Simulation summary

formula; system; functional; remark; minimum adsorbate–surface C–Rh distance [Å]; minimum adsorbate–surface I–Rh distance [Å]; carbon–hydrogen bond length in the adsorbate [Å]; C–C bond distance in the adsorbate [Å]; carbon–iodine bond length in the adsorbate [Å]
CH₂CH₂I adsorbed on a (111) rhodium surface already carrying 1.9 acetylacetonate groups per square nanometer; 1.57 nm² cell, acac: acetylacetonate; rev-vdW-DF2; an adsorbed state may be short-lived; 2.12; 2.68; 1.10; 1.47; 2.34